Simulation summary

YNiSb (P63/mmc) by r2SCAN => volume-normalised absorption cross-section of a small spherical particle in water over 400–700 nm 18 μm²/μm³, volume-normalised absorption cross-section of a small spherical particle in water over 700–1350 nm 6.0 μm²/μm³
ScZrSb2 (R-3m, #166) by r2SCAN+rVV10 => volume-normalised absorption cross-section of a small spherical particle in water over 400–700 nm 13 μm²/μm³, volume-normalised absorption cross-section of a small spherical particle in water over 700–1350 nm 8.0 μm²/μm³
SrNi4As3 (P4/mmm, #123) by r2SCAN => volume-normalised absorption cross-section of a small spherical particle in water over 400–700 nm 29 μm²/μm³, volume-normalised absorption cross-section of a small spherical particle in water over 700–1350 nm 6.3 μm²/μm³
Sr2CaMg3Sn4 (P-4m2, #115) by r2SCAN => volume-normalised absorption cross-section of a small spherical particle in water over 400–700 nm 13 μm²/μm³, volume-normalised absorption cross-section of a small spherical particle in water over 700–1350 nm 8.1 μm²/μm³
Sr2Ag3Al5 (Ibam, #72) by r2SCAN => volume-normalised absorption cross-section of a small spherical particle in water over 400–700 nm 23 μm²/μm³, volume-normalised absorption cross-section of a small spherical particle in water over 700–1350 nm 5.3 μm²/μm³
K2BaHgAs2 (Pmc21, #26) by r2SCAN+rVV10 => volume-normalised absorption cross-section of a small spherical particle in water over 400–700 nm 13 μm²/μm³, volume-normalised absorption cross-section of a small spherical particle in water over 700–1350 nm 2.2 μm²/μm³
Sr2Ni4InGe3 (P-4m2) by r2SCAN => volume-normalised absorption cross-section of a small spherical particle in water over 400–700 nm 28 μm²/μm³, volume-normalised absorption cross-section of a small spherical particle in water over 700–1350 nm 6.0 μm²/μm³
Ag3Au4Ge (I4/mmm, #139) by r2SCAN => volume-normalised absorption cross-section of a small spherical particle in water over 400–700 nm 21 μm²/μm³, volume-normalised absorption cross-section of a small spherical particle in water over 700–1350 nm 3.2 μm²/μm³
MgTiRhPt (F-43m, #216) by r2SCAN => volume-normalised absorption cross-section of a small spherical particle in water over 400–700 nm 13 μm²/μm³, volume-normalised absorption cross-section of a small spherical particle in water over 700–1350 nm 7.1 μm²/μm³
La5Ni2Pd5 (C2/m, #12) by r2SCAN => volume-normalised absorption cross-section of a small spherical particle in water over 400–700 nm 17 μm²/μm³, volume-normalised absorption cross-section of a small spherical particle in water over 700–1350 nm 5.9 μm²/μm³
hcp Zn (P63/mmc) by r2SCAN => volume-normalised absorption cross-section of a small spherical particle in water over 400–700 nm 4.2 μm²/μm³, volume-normalised absorption cross-section of a small spherical particle in water over 700–1350 nm 3.3 μm²/μm³
LaNiCuIn5 (Imm2, #44) by r2SCAN => volume-normalised absorption cross-section of a small spherical particle in water over 400–700 nm 12 μm²/μm³, volume-normalised absorption cross-section of a small spherical particle in water over 700–1350 nm 3.8 μm²/μm³
CaSc2MgAu4 (R-3m, #166) by r2SCAN => volume-normalised absorption cross-section of a small spherical particle in water over 400–700 nm 28 μm²/μm³, volume-normalised absorption cross-section of a small spherical particle in water over 700–1350 nm 5.4 μm²/μm³
Ca6In2N (Fm-3m) by r2SCAN => volume-normalised absorption cross-section of a small spherical particle in water over 400–700 nm 22 μm²/μm³, volume-normalised absorption cross-section of a small spherical particle in water over 700–1350 nm 11 μm²/μm³
Be (Im-3m, #229) by r2SCAN => volume-normalised absorption cross-section of a small spherical particle in water over 400–700 nm 15 μm²/μm³, volume-normalised absorption cross-section of a small spherical particle in water over 700–1350 nm 7.8 μm²/μm³
EuRuOsP2 (I-4m2, #119) by r2SCAN => volume-normalised absorption cross-section of a small spherical particle in water over 400–700 nm 16 μm²/μm³, volume-normalised absorption cross-section of a small spherical particle in water over 700–1350 nm 7.2 μm²/μm³
Sr2PtGa4Sn2 (I4/mmm, #139) by r2SCAN => volume-normalised absorption cross-section of a small spherical particle in water over 400–700 nm 12 μm²/μm³, volume-normalised absorption cross-section of a small spherical particle in water over 700–1350 nm 4.9 μm²/μm³
Sc2Bi (I4/mmm, #139) by r2SCAN => volume-normalised absorption cross-section of a small spherical particle in water over 400–700 nm 11 μm²/μm³, volume-normalised absorption cross-section of a small spherical particle in water over 700–1350 nm 7.9 μm²/μm³
SrPt2Ge2 (P4/nmm, #129) by r2SCAN => volume-normalised absorption cross-section of a small spherical particle in water over 400–700 nm 30 μm²/μm³, volume-normalised absorption cross-section of a small spherical particle in water over 700–1350 nm 4.5 μm²/μm³
Sr2Cu4AlGe3 (P-4m2, #115) by r2SCAN => volume-normalised absorption cross-section of a small spherical particle in water over 400–700 nm 27 μm²/μm³, volume-normalised absorption cross-section of a small spherical particle in water over 700–1350 nm 6.2 μm²/μm³
YAgSn (P63mc) by r2SCAN => volume-normalised absorption cross-section of a small spherical particle in water over 400–700 nm 13 μm²/μm³, volume-normalised absorption cross-section of a small spherical particle in water over 700–1350 nm 2.6 μm²/μm³
PtAg4 (C2/m, #12) by r2SCAN => volume-normalised absorption cross-section of a small spherical particle in water over 400–700 nm 26 μm²/μm³, volume-normalised absorption cross-section of a small spherical particle in water over 700–1350 nm 4.7 μm²/μm³
Ba3Au4Sb4 (C2/m, #12) by r2SCAN+rVV10 => volume-normalised absorption cross-section of a small spherical particle in water over 400–700 nm 16 μm²/μm³, volume-normalised absorption cross-section of a small spherical particle in water over 700–1350 nm 4.7 μm²/μm³
BaCaAg10 (Pmmm) by r2SCAN => volume-normalised absorption cross-section of a small spherical particle in water over 400–700 nm 54 μm²/μm³, volume-normalised absorption cross-section of a small spherical particle in water over 700–1350 nm 3.4 μm²/μm³